Simulation summary

Task: estimate the r2SCAN+rVV10 result for a polar Pca2_1 Hf₀.₅Zr₀.₅O₂(001) slab between the Ti faces of two TiN(111) electrodes shorted together (8 cation planes thick, ordered alloy, rock-salt TiN strained to fit the film, abrupt single-domain model, polarization counted from cubic fluorite, polarized from bottom to top, with one added H atom between cation planes 7 and 8 from the bottom, one per 79 Å², neutral cell, planes counted from the interface that the polarization points away from) (remark: not checked against measurements; the film became distorted at an interface).
Answer: cation–anion polar displacement along the film normal in cation plane 2 0.26 Å, cation–anion polar displacement along the film normal in cation plane 3 0.27 Å, cation–anion polar displacement along the film normal in cation plane 4 0.27 Å, cation–anion polar displacement along the film normal in cation plane 5 0.27 Å, cation–anion polar displacement along the film normal in cation plane 6 0.27 Å and cation–anion polar displacement along the film normal in cation plane 7 0.20 Å

Task: estimate the r2SCAN+rVV10 result for the short-circuited W(110)/Pca2_1-Hf₀.₅Zr₀.₅O₂(001)/W(110) heterostructure (8 cation planes thick, ordered alloy, bcc W strained to fit the film, abrupt single-domain model, polarization counted from cubic fluorite, with V in place of all the outermost cations and 1/2 O added for each outermost cation at its top interface, polarized toward the top interface, planes counted from the interface that the polarization points away from) (remark: not checked against measurements).
Answer: cation–anion polar displacement along the film normal in cation plane 2 0.31 Å, cation–anion polar displacement along the film normal in cation plane 3 0.32 Å, cation–anion polar displacement along the film normal in cation plane 4 0.32 Å, cation–anion polar displacement along the film normal in cation plane 5 0.33 Å, cation–anion polar displacement along the film normal in cation plane 6 0.34 Å and cation–anion polar displacement along the film normal in cation plane 7 0.35 Å

Task: estimate the r2SCAN+rVV10 result for a polar Pca2_1 Hf₀.₅Zr₀.₅O₂(001) slab between the O faces of two RuO₂(100) electrodes shorted together (8 cation planes thick, ordered alloy, rutile RuO2 strained to fit the film, abrupt single-domain model, polarization counted from cubic fluorite, with 1/2 H added for each outermost cation at its top interface, polarized toward the top interface, planes counted from the interface that the polarization points away from) (remark: not checked against measurements; an electrode reconstructed).
Answer: cation–anion polar displacement along the film normal in cation plane 2 0.16 Å, cation–anion polar displacement along the film normal in cation plane 3 0.21 Å, cation–anion polar displacement along the film normal in cation plane 4 0.22 Å, cation–anion polar displacement along the film normal in cation plane 5 0.22 Å, cation–anion polar displacement along the film normal in cation plane 6 0.22 Å and cation–anion polar displacement along the film normal in cation plane 7 0.22 Å

Task: estimate the r2SCAN+rVV10 result for the short-circuited Mo(110)/Pca2_1-Hf₀.₅Zr₀.₅O₂(001)/Mo(110) heterostructure (film 8 cation planes thick, ordered alloying, bcc Mo at the film's in-plane lattice constant, sharp monodomain, cubic fluorite reference for P, P oriented bottom to top, one H interstitial between cation planes 7 and 8 (bottom-up count), one per 79 Å², neutral supercell, planes counted from the interface at the tail of the polarization) (remark: not checked against measurements).
Answer: cation–anion polar displacement along the film normal in cation plane 2 0.29 Å, cation–anion polar displacement along the film normal in cation plane 3 0.30 Å, cation–anion polar displacement along the film normal in cation plane 4 0.30 Å, cation–anion polar displacement along the film normal in cation plane 5 0.31 Å, cation–anion polar displacement along the film normal in cation plane 6 0.31 Å and cation–anion polar displacement along the film normal in cation plane 7 0.25 Å